Simulation summary

Calculations on Au_i diffusion in WSi2 (I4/mmm) with optB86b-vdW on r2SCAN geometries (remark: not checked against measurements; may not be converged with the cell's size) yield a dissolution energy of Au at the rate-limiting saddle point (reference: bulk gold) of 7.57 eV.